Simulation summary

monoclinic Sc4Se5S (C2/m) was studied in HSE06, where its calculated lowest direct bandgap equals 0.59 eV, its calculated band gap with SOC equals 0.40 eV, its D_calc equals 4.24 g cm⁻³ and its energy above the convex hull of competing phases equals 97 meV/atom.

cubic La3Cu3Sb4 (I-43d) was studied in HSE06, where its calculated lowest direct bandgap equals 0.56 eV and its calculated band gap with SOC equals 0.41 eV.

tetragonal Cs2CaSiTe4 (I-42m) was studied in HSE06, where its calculated lowest direct bandgap equals 2.46 eV and its calculated band gap with SOC equals 2.18 eV.

Within HSE06, KBaSrYTi4O12 (Imm2) is found to have a calculated lowest direct bandgap of 3.80 eV, a calculated band gap with SOC of 3.77 eV, a D_calc of 4.82 g cm⁻³ and an energy above the convex hull of competing phases of 27 meV/atom.